We ran DFT-LDA on Cu2HfSi2 (space group No. 139) (remark: doubtful: it includes the strain energy of another functional's geometry) and found that its formation energy is -0.42 eV atom⁻¹.
We ran SOGGA on In3ZnBa6Ge4 (space group No. 5) (remark: doubtful: it includes the strain energy of another functional's geometry) and found that its formation energy is -0.50 eV atom⁻¹.
When Ag4BaSb2 (space group No. 136) is calculated with GGA-PBEsol, the formation energy is -0.33 eV atom⁻¹.
When Ca4Sr8Ba (space group No. 87) is calculated with SOGGA (remark: doubtful: it includes the strain energy of another functional's geometry), the formation energy is 0.03 eV atom⁻¹.
We ran GGA-PBEsol on SnMg4Sb (space group No. 123) and found that its formation energy is -0.21 eV atom⁻¹.
When ordered CdSe0.5Te0.5 (space group No. 31) is calculated with r2SCAN+rVV10 (remark: doubtful: it includes the strain energy of another functional's geometry), the formation energy is -0.60 eV atom⁻¹.
We ran r2SCAN meta-GGA on wolframite-type NbGaO4 and found that its formation energy is -2.57 eV atom⁻¹.
When Cr2Nb2V3 (space group No. 12) is calculated with mBEEF (remark: doubtful: it includes the strain energy of another functional's geometry), the formation energy is 0.12 eV atom⁻¹.
When Mg3ZnSe4 (space group I-42m) is calculated with SCAN+rVV10, the formation energy is -1.25 eV atom⁻¹.
We ran HSE06 hybrid DFT on Pb3SeTe2 (space group No. 15) (remark: doubtful: it includes the strain energy of another functional's geometry) and found that its formation energy is -0.50 eV atom⁻¹.
We ran r2SCAN meta-GGA on IrV3Zr2 (space group No. 194) and found that its formation energy is -0.45 eV atom⁻¹.
When Zn2Ag3Sc (space group No. 194) is calculated with SevenNet-0 (machine-learned potential), the formation energy is -0.20 eV atom⁻¹.
When SnC (space group No. 12) is calculated with PET-OMAD-S (machine-learned potential), the formation energy is 0.71 eV atom⁻¹.
When Al8Ir2Ge (space group No. 12) is calculated with r2SCAN meta-GGA, the formation energy is -0.49 eV atom⁻¹.
When ZrSiO4 (zircon, I41/amd) is measured, the formation enthalpy is -2033.4 kJ/mol. We ran MACE-MPA-0 (machine-learned potential) on reidite (ZrSiO4) (space group No. 88) and found that its formation energy is -3.20 eV atom⁻¹.
When AgBa2 (space group No. 164) is calculated with TM (remark: doubtful: it includes the strain energy of another functional's geometry), the formation energy is 0.02 eV atom⁻¹.